{"formula": "WO3", "sg": "Pm-3m", "case": "+1.6% isotropic strain within the (111) plane", "xc": "HSE06@PBE", "theoretical direct band gap [eV]": 3.078, "measured": "unstrained WO3 (P21/c): smallest direct gap = 3.5 eV (direct optical gap, photoelectrochemical)"}